Calculated properties

Q: What does r²SCAN give for Ba2C7O (C2/m)?
A: The magnetization M is 0.0 Bohr magnetons per atom.